Simulation summary

| Compound | Space group | Method | Lowest q = 0 optical phonon frequency ν_opt (minus sign if imaginary) [cm⁻¹] |
|---|---|---|---|
| HfSb2 | I4/mcm | DFT (r2SCAN) | 55.35 |
| ScAlO3 | Pm-3m | SevenNet-l3i5 (machine-learned potential) | -288.7 |